Formula  System  Functional  Remark  Result
CH3 adsorbed on bare NiAl(110)  coverage 1.08 per nm², intact  r²SCAN+rVV10  -  shortest bond length between an C atom of the adsorbate and an Ni atom of the surface 2.24 Å; shortest bond length between an C atom of the adsorbate and an Al atom of the surface 2.16 Å; largest Δd(C-H) on adsorption 0.029 Å
CHCHCH_ads on nickel (111)  -  rev-vdW-DF2  -  closest C(ads)–Ni(surf) contact 1.89 Å; longest carbon-hydrogen bond length in the adsorbate 1.11 Å; internal C-C bond length of the adsorbate 1.43 Å
adsorbed cyclo[CH(SiCl3)CHCHCHCH] on the Ni-terminated δ-Ni2Si(100) surface (axes b < a < c)  -  rev-vdW-DF2  -  closest C(ads)–Ni(surf) contact 2.08 Å; chlorine–silicon bond length in the adsorbate 2.05 Å; silicon–carbon bond length in the adsorbate 1.88 Å; longest C-C bond length in the adsorbate 1.52 Å
phenol adsorbed on bare NiSi(010), in the setting Pnma, whose b is the shortest axis  adsorbed as the whole molecule, 0.89 per square nanometre  r²SCAN+rVV10  the thin slab distorts; the surface is metastable, as it has a lower form  shortest bond length between an C atom of the adsorbate and an Ni atom of the surface 2.13 Å; shortest bond length between an C atom of the adsorbate and an Si atom of the surface 1.97 Å; largest change in d(C–C) from the free to the adsorbed molecule 0.139 Å; largest Δd(C-O) on adsorption -0.033 Å; largest Δd(O-H) on adsorption 0.011 Å